Calculated properties

* chd adsorbed on Rh(111) precovered with 6.0 Cl per nm², 1.01 nm² cell, chd: 1,3-cyclohexadiene: rev-vdW-DF2 (remark: this method missed its lab check on clean surfaces) adsorption energy (negative if bound) -1.20 eV, change in adsorption energy from the clean surface (positive if weaker) 1.20 eV
* bare p(2×2) buckled-dimer (100) surface of germanium modified by adding 15.6 fluorine atoms per square nanometer, recoil ejection of GeF3 from the surface, GeF3 group with 1 Ge–Ge back-bond and its Ge at 1.12 Å below the outermost atom, launched as a whole with 3.807 eV along the outward normal, 1.28 nm² surface cell, T = 0 K, single trajectory: r2SCAN molecular dynamics magnetic moment within the GeF3's atomic spheres (at 24.39 fs) 0.00 μB, magnetic moment within the GeF3's atomic spheres (at 50.54 fs) 0.00 μB, magnetic moment within the GeF3's atomic spheres (at 79.96 fs) 0.00 μB, magnetic moment within the GeF3's atomic spheres (at 125.73 fs) 0.43 μB, magnetic moment within the GeF3's atomic spheres (at 184.57 fs) 0.65 μB
* otherwise clean 2×2 reconstruction of the InP(111)A face, reaction C2H5* + H* → C2H6(g) (recombinative desorption) at two bonded surface atoms (In-C2H5 and P-H), 1.80 nm² surface cell: transition-state theory on rev-vdW-DF2//r2SCAN+rVV10 (remark: r2SCAN+rVV10 missed its lab check on barriers; a higher saddle may lie on the way) log10 of the rate constant of crossing the barrier in s⁻¹ (400 °C) 2.1, log10 of the rate constant of crossing the barrier in s⁻¹ (550 °C) 4.1, log10 of the rate constant of crossing the barrier in s⁻¹ (700 °C) 5.5
* MoI4 on Mo3Si(110) with Si termination and an Cl precoverage of 7.4 per nm², surface cell area 1.35 nm²: rev-vdW-DF2 (remark: the layer rearranges into a higher form than its reference, and a lower one may exist) shortest bond from adsorbate I to surface Mo 2.82 Å, longest Mo-I bond length within the adsorbate 2.87 Å
* wurtzite AlN in P63mc, Ca on Al's site next to interstitial H, charge +1, C1 symmetry, local vibrational mode: the highest of 3, mainly a stretch of N-H: RPBE at r2SCAN's lattice harmonic wavenumber 3237 cm-1
* amorphous ternary oxide containing indium and zinc in a mole ratio of 5 to 1, O atom (neighbours Zn at 1.91 Å (which has 4 O), In at 2.11 Å (6 O), In at 2.15 Å (6 O)), no defects, quench no. 5, restructured to lower energy, spectral broadening 1 eV, energy calibration based on the experimental peak position of ZnO: r2SCAN with a full core hole (remark: not checked against measurements; a learned potential made the glass) peak cross-section of the O K-edge absorption (1st of 3 peaks) 0.96 Mb, peak cross-section of the O K-edge absorption (2nd of 3 peaks) 0.91 Mb, peak cross-section of the O K-edge absorption (3rd of 3 peaks) 0.34 Mb
* gas-phase abstraction Cu(P(CH3)3)Cp + OH → Cu(P(CH2)(CH3)2)Cp + H2O: ωB97X-D3(BJ) activation entropy at 298 K and 1 bar (from separated reactants, doublet path) -131.2 J/(mol K), zero-point contribution to the activation enthalpy (from separated reactants, doublet path) 1.8 kJ/mol
* bixbyite La2O3, N_i center: hybrid DFT (HSE06) distance from the N atom to its nearest neighbour, O (charge +3) 1.26 Å, distance from the N atom to its nearest neighbour, O (charge +2) 1.34 Å, distance from the N atom to its nearest neighbour, O (charge 0) 1.35 Å, distance from the N atom to its nearest neighbour, O (charge -1) 1.46 Å, distance from the N atom to its nearest neighbour, La (charge -3) 2.31 Å
* adsorbed bismuth cluster of 2 atoms on single-layer MoTe2, putative global minimum, unreacted with the surface: r2SCAN+rVV10 (remark: this method missed its lab check) binding energy per atom against isolated adatoms (positive if bound) 0.97 eV, energy to detach one atom as an isolated adatom 1.94 eV, binding energy per atom against free atoms (positive if bound) 1.34 eV
* Al(CH3CH(CH2)CH3)2Cl(ads) on Ni2Al3(10-11) (Al termination): detailed balance with unit sticking on rev-vdW-DF2 (remark: this method missed its lab check on binding energies) log10 of the desorption rate constant in s⁻¹ (200 °C) -2.5, log10 of the desorption rate constant in s⁻¹ (300 °C) 1.1, log10 of the desorption rate constant in s⁻¹ (400 °C) 3.6
* HF-induced splitting of SiH(GeH3)2-OH (SiGe model cluster) at its Si–O bond with H3O⁺ as co-reactant under aqueous conditions, associative mechanism, 3 additional explicit waters, preformed etchant complex at 1 mol/L: ωB97M-V/SMD//B3LYP-D4 (remark: this method missed its lab check; no saddle was found, so a constrained structure stands in for it) electronic energy of the second transition state relative to the separated reactants (Si-O breaks) -54.7 kJ/mol
* beryllium and zirconium co-doped AlN, hexagonal BN-like polymorph with planarity enforced, 12.5% and 12.5% of cation sites respectively, fully relaxed, single Al36Be6Zr6N48 SQS: DFT (LDA) (remark: not checked against measurements) lattice constant a 3.295 Å, lattice constant c 4.236 Å